DFT results

According to ωB97M-V//PBE0-D3(BJ), the gas-phase reaction SeEt2 → SeHEt + C2H4 (remark: not checked against measurements) has a 298 K reaction enthalpy of 93.4 kJ/mol, a ΔG_rxn at 298 K and 1 bar of 44 kJ/mol, a ΔG_rxn at 500 K and 1 bar of 9 kJ/mol and a ΔG_rxn at 700 K and 1 bar of -25 kJ/mol.
According to transition-state theory on ωB97M-V//r²SCAN+rVV10 with a CCSD(T) cluster correction, the etch step (*O)Si(CH3)3 + HF(g) + HF(g) → *OH + HF(g) + SiF(CH3)3(g) (HF breaking the last Si-O back bond, with a second HF as the proton's relay) on α-cristobalite SiO2(101) with mixed OSiMe3/OH termination (2.4 and 2.4 nm⁻², respectively) (1.63 nm² cell) (remark: r2SCAN+rVV10 missed its lab check on barriers; a higher saddle may lie on the way) has a log10 k_ads→TS (s⁻¹) at 25 °C, adsorbed state as reactant of -15.1, a log10 k_ads→TS (s⁻¹) at 250 °C, adsorbed state as reactant of -3.4 and a log10 k_ads→TS (s⁻¹) at 600 °C, adsorbed state as reactant of 2.8.
At the HISS level, oxygen vacancy in amorphous Ga–Zn–O (Ga:Zn = 5:1) (32 sampled sites that can trap electrons, Fermi level at the conduction band minimum) (remark: a learned potential made the glass; not checked against measurements) shows a proportion of sites with equilibrium charge state 0 of 100 %.
According to r²SCAN+rVV10, the reaction CH2* → CH* + H* (decomposition of an adsorbed fragment; the group's H moves to a surface Si atom that is bonded to its site) bridging neighbouring atoms of two dimers in one row (Si and Si) on otherwise clean Si(001)-2×1 (2.36 nm² cell) (remark: a state with two lone dangling bonds may have a lower, spin-polarized form) has a ZPE correction to the reaction energy of -0.10 eV.
According to r²SCAN+rVV10 on r²SCAN geometries, one impact of a neutral 35 eV Ar atom on clean monoclinic HfO2(-111) surface (incident along the normal, aimed at a point 0.1 Å from the highest atom, which is O, on a line that passes 0.10 Å from O at the top and 1.82 Å from Hf 0.9 Å below the top, slab at 0 K) (remark: not checked against measurements; one trajectory, not a mean) has a total-energy difference, final state (relaxed slab, departed species at rest) minus initial state (undisturbed slab, free projectile) of 1.45 eV.
According to r²SCAN with semicore states, a Zn atom (bonded to 4 O at 1.97 to 1.99 Å) in a-InGaZnO4 (cooling rate 3 K/ps) (defect-free, quenched sample 2) (remark: such values missed their lab check; a learned potential made the glass) has a QCC C_Q for Zn-67 of -6.8 MHz.
According to ωB97M-V//PBE0-D3(BJ), gaseous Co(MeCp)(cod) (cod: 1,5-cyclooctadiene) has a multiplicity (2S + 1) of the ground state of 1.
According to LAK on r²SCAN geometries, an O atom (bonded to 1 In and 2 Zn; to 1 In and 3 Zn without the defect; 2.70 Å from the defect) at interstitial H (charge +1; as a hydroxyl; nearest metals Zn at 2.5 Å, Zn at 2.6 Å, Zn at 2.6 Å, Zn at 2.7 Å and Zn at 2.7 Å) in amorphous InZnO_x (In/Zn = 1/1) (remark: such values missed their lab check; a learned potential made the glass; the structure isn't a minimum in HSE06; includes a lasting rearrangement of the glass) has a ¹⁷O NMR quadrupolar coupling parameter C_Q of 2.81 MHz.
At the scalar-relativistic r²SCAN level, the Cd + La system (two neutral atoms in free space) (lowest electronic state found, spin-unrestricted) shows a spin-squared expectation value ⟨S²⟩ at 2.4 Å of 3.76, a spin-squared expectation value ⟨S²⟩ at 2.6 Å of 3.76, a spin-squared expectation value ⟨S²⟩ at 2.8 Å of 3.76 and a spin-squared expectation value ⟨S²⟩ at 3 Å of 3.76.
According to r²SCAN+rVV10, one H2O molecule in amorphous carbon-doped silicon oxide (SiCOH) with a methyl/Si molar ratio of two thirds (represented by Si27C18O45H54) (at one cell's bottleneck, centred 2 Å from the nearest atom of the undisturbed glass, closest contact H to H 2.08 Å) (remark: not checked against measurements; the glass is a bond-switching model; a lower path may be missing) has an overall permeation barrier along the optimal minimum-energy path (MEP) through the glass, referenced to the isolated gas species of -0.08 eV, a diffusion energy barrier ΔE_diff (top of the easiest pathway through the glass, with the lowest-energy site as zero) of 0.50 eV and a zero-point contribution to the permeation barrier of 0.06 eV.
At the r²SCAN+rVV10 level, a single Nb adatom on one layer of pseudomorphic Nb on Mo(110) (remark: the added element's arrangement is assumed) shows a nearest Nb neighbor distance at the minimum-energy binding site of 2.61 Å, a h_ad at the global-minimum site (zero at the clean surface's outermost atom) of 2.03 Å, an atoms-in-molecules (AIM) charge at the lowest-energy site of -0.07 e and an abs(m_s) of the adatom from Hirshfeld partitioning, lowest-energy adsorption site of 1.71 μ_B.
According to PBEsol, the Au vacancy on Au-terminated fluorite AuAl2(100) (ideal cut, lowest-energy termination) (remark: the same calculation in r2SCAN missed its lab check on pure metals' adatoms; its lowest form is 2 × Au vacancy plus Au on Al's site plus Al adatom; a lower path may exist; this ideal face wouldn't be stable in equilibrium) has a migration energy of 1.02 eV and a saddle-point energy relative to the unreconstructed defect of 0.68 eV.
According to PBEsol, P at the Rh/TiN coincidence phase boundary with (111) planes facing each other and N-terminated TiN (one solute atom per 1.00 nm², matched at 16:13 surface cells, rotated by 13.9°, TiN strained by -0.4% and -0.4%) (remark: the same calculation in r2SCAN missed its lab check; an idealized interface, with no sites tried inside the TiN) has an effect of solute on work of separation, per solute atom, Rice-Wang (positive = cohesion-enhancing, negative = embrittling), TiN-side fracture surface carrying the solute of -1.36 eV.
According to r²SCAN-D4//ωB97X-D3(BJ), gaseous Rh(CO) (name: carbonylrhodium) (remark: not checked against measurements) has a vertical ionisation energy (VIE) of 7.95 eV, an adiabatic IE of 7.94 eV, a vertical electron affinity of 1.17 eV, an AEA of 1.41 eV and a negative-ion vertical detachment energy of 1.52 eV.
According to PBEsol (partly with r²SCAN force constants) + T-matrix and Boltzmann transport, a La-for-Ga substitution in zinc blende GaP in F-43m (neutral) (remark: the same calculation in r2SCAN missed its lab check; from a small supercell, whose images affect the defect strongly; rough, as an atom is too loosely held to be harmonic) has a critical defect concentration for a 10% drop in κ_L at room temperature of 1.7e+18 cm⁻³ and a critical defect concentration for a 50% drop in κ_L at room temperature of 2.3e+19 cm⁻³.
According to r²SCAN+rVV10//rev-vdW-DF2, H2* + Cl* → HCl* + H* on an Si-terminated CoSi2(111) slab (remark: not checked against measurements) has a reaction energy E_rxn, non-interacting separate adsorbates of 0.42 eV.
At the rev-vdW-DF2 on r²SCAN+rVV10 geometries level, one Li atom on substrate-free monolayer 1H-MoTe2 with an isolated O_Te point defect in the top Te sublayer (remark: the same calculation in r2SCAN+rVV10 missed its lab check) shows a binding energy at the most stable site, relative to the free atom (positive = bound) of 2.11 eV, a saddle-point energy for passing through, measured from the free-atom limit of 0.70 eV, an energy of the most strongly bound site measured from the adatom state on the pristine sheet of -0.79 eV and an E_TS for penetration vs. adatom on the pristine sheet of 2.03 eV.
At the LDA on r²SCAN+rVV10 geometries level, a freestanding (100)-oriented film of rocksalt MgO (Fm-3m, 7 cation layers thick) (3×3 cell, bare, doped with 1 Ca for Mg per 79 Å² cell, dopants in the second cation layer) (remark: not checked against measurements) shows a solution energy (taking up rock-salt CaO and giving off rock-salt MgO) of 0.814 eV per Ca and a change in E_vac(dopant side) − E_vac(far side) due to doping of 0.03 eV.
According to ωB97M-V//ωB97X-D3(BJ), the gas-phase reaction Si(OCH3)3(CH2CH2CH3) + Si(OH)(CH3)(OSiH3)2 → Si(CH3)(OSiH3)2(OSi(OCH3)2(CH2CH2CH3)) + CH3OH (second reactant: a molecular model of a silanol beside a methyl; surface modeled: a low-k organosilicate) (remark: not checked against measurements) has a ΔH_r(T = 298 K) of -40.5 kJ/mol, a reaction Gibbs energy Δ_rG at 100 °C and 1 bar of -18.7 kJ/mol, a reaction Gibbs energy Δ_rG at 200 °C and 1 bar of -13.2 kJ/mol, a reaction Gibbs energy Δ_rG at 300 °C and 1 bar of -7.7 kJ/mol and a reaction Gibbs energy Δ_rG at 400 °C and 1 bar of -2.3 kJ/mol.
According to r²SCAN, CoSb2 in Pnnm (axes c < a < b) has a cell parameter a of 5.573 Å, a b-axis lattice constant of 6.384 Å and a c-axis length of 3.391 Å.
At the optB88-vdW//rev-vdW-DF2 level, the loss of one H atom from adsorbed CH2CCC to the Ru(0001) surface, leaving CHCCC* and H* (remark: not checked against measurements) shows a reaction energy E_rxn, non-interacting separate adsorbates of -0.02 eV.
According to r²SCAN+SOC + Boltzmann transport with a constant relaxation time, Zr3As2 in Pnma (r2SCAN structure, axes b < c < a) (remark: the same calculation in r2SCAN missed its lab check on Hall coefficients for a constant mean free path; a component's sign depends on the scattering that is assumed) has an ordinary R_H at 295 K (H ∥ a, low-field limit, negative if electron-like) of -7.68 ×10⁻¹⁰ m³/C, a weak-field ordinary Hall coefficient at 295 K with the magnetic field along the b axis of -38.5 ×10⁻¹⁰ m³/C, a normal Hall coefficient at 295 K in a weak magnetic field parallel to c (negative for n-type conduction) of 3.35 ×10⁻¹⁰ m³/C and an ordinary R_H at 295 K (low-field limit, directional average, negative if electron-like) of -14.3 ×10⁻¹⁰ m³/C.
According to dielectric-dependent range-separated hybrid r²SCAN, free-standing 2H-MoTe2 monolayer containing Ta_Mo beside V_Te has a thermodynamically stable charge state with the Fermi level at mid-gap of -1 e, a largest stable q (signed) of 1 e and a stable charge state, min. of -1 e.
At the PBEsol level, substitutional Hf on the Ir site at the 1/2⟨110⟩ 60° dislocation in Ir in Fm-3m (Burgers vector 1/2⟨110⟩, line along ⟨110⟩, glide plane (111), one defect per 8.1 Å of line) shows a shortest interatomic distance to Hf at the core of 2.66 Å, a q_Löwdin(Hf) at the dislocation core of -0.02 e, a lowest-energy site to core center distance of 4.2 Å and a Voronoi excess volume of its most favourable core site before segregation of 8.2 %.
At the DD-RSH-CAM level, a Hf-for-Ta substitution in ferroelectric TaLiO3 shows a distance between Hf and its nearest neighbor O in the +3 charge state of 1.92 Å, a displacement of Hf from the lattice site in charge state +3 of 0.34 Å, a distance between Hf and its nearest neighbor O in the -1 charge state of 2.01 Å and a displacement of Hf from the lattice site in charge state -1 of 0.02 Å.
According to DD-PBE0 on HSE06 geometries, Ti on Si's site next to a vacancy of N in beta-Si3N4 in P63/m (charge -2, spin 1/2, on the N site with 3 Si at a mean 1.74 Å, about Cs symmetry, nucleus: Si with 4 N at 1.67 to 1.76 Å, 3.2 Å from the atom with the most spin, mean of 2 alike) (remark: the isotropic part lacks core polarization) has a Si-29 contact hyperfine constant of -7.35 MHz and an anisotropic ²⁹Si hyperfine constant b (A∥ = a + 2b) of -0.55 MHz.
At the r²SCAN+rVV10 on r²SCAN geometries level, an extra Mo atom in organosilicate low-k glass (SiCOH) with one methyl group bonded to each Si (Fermi level at mid-gap) (remark: not checked against measurements; the glass is a bond-switching model; a higher charge may be more stable) shows a lowest-energy charge state of 1 e.
At the PBE0-D3(BJ)//ωB97X-D3(BJ) level, the electron-induced dipolar dissociation of gaseous WO2F2 into O⁻ and WOF2⁺ (remark: not checked against measurements) shows a thermochemical reaction threshold ΔE(0 K) of 14.80 eV.
According to r²SCAN, paired Al and V vacancies in VAl3 in I4/mmm (D022 structure) (remark: this method missed its lab check on diffusion in compounds; uses lower magnetic states in which it wasn't relaxed) has an E_f,eff (300 °C, stoichiometric composition) of 3.02 eV.
According to LAK on r²SCAN geometries, an O atom (bonded to 3 In and 1 Zn; to 3 In without the defect; 2.90 Å from the defect) at an O vacancy (charge +2; the missing O was bonded to 3 In and 1 Ga; nearest metals Ga at 2.1 Å, In at 2.3 Å, In at 2.4 Å, In at 2.8 Å and Zn at 2.9 Å) in amorphous multicomponent oxide with In, Ga and Zn cations in a mole ratio of 3:2:1 (remark: such values missed their lab check; a learned potential made the glass; includes a lasting rearrangement of the glass) has a ¹⁷O NMR quadrupolar coupling parameter C_Q of -1.48 MHz.
According to r²SCAN, an O atom (bonded to 2 Ga and 2 Zn; to 1 Ga and 3 Zn without the defect; 1.65 Å from the defect) at an O vacancy holding one H (charge -1; as H on metal; the missing O was bonded to 1 Ga and 3 Zn; nearest metals Ga at 1.6 Å, Zn at 1.6 Å, Ga at 2.0 Å, Ga at 3.2 Å and Ga at 3.3 Å) in amorphous multicomponent oxide with In, Ga and Zn cations in a mole ratio of 1:3:2 (remark: such values missed their lab check; a learned potential made the glass; it may ionize in a larger cell; metals trap two of the electrons, and in HSE06 such forms are almost never as stable as charge +1; the sign means little, as η is near 1) has a ¹⁷O NMR quadrupolar coupling parameter C_Q of 2.73 MHz and a η_Q of 0.92.
According to r²SCAN, an O vacancy with one H inside, in amorphous GaZnO (cation ratio Ga:Zn = 1:5) (charge +1, with H bonded to Zn at 1.63 Å, Zn at 1.68 Å, and 2.86 Å from the nearest O) (remark: a learned potential made the glass; this method's wavenumbers just missed their lab check) has a harmonic ν_max of H of 1622 cm-1 and a net atomic charge of H from Bader analysis of -0.40 e.